Computed values

Formula  System  Functional  Remark  ¹⁷O isotropic hyperfine coupling constant [MHz]  ¹⁷O HFC tensor principal value of least magnitude [MHz]  Principal value of A(¹⁷O) with the second-largest magnitude [MHz]  Principal ¹⁷O HFCC (largest in magnitude) [MHz]
amorphous InGaZnO4 of low density (5.24 g/cm³)  O atom (neighbours Ga at 1.89 Å (which has 4 O), In at 2.07 Å (5 O), In at 2.26 Å (4 O); 3.91 Å from the defect) at an O vacancy holding one H (charge 0; as H on metal; the missing O was bonded to 2 In and 2 Zn; nearest metals In at 2.1 Å, Zn at 2.4 Å, In at 2.4 Å, Zn at 2.6 Å and Ga at 4.1 Å)  HSE06 on r2SCAN geometries  not checked against measurements; a learned potential made the glass; this form is never the stable one in HSE06  -66.1  -54.3  -54.5  -89.5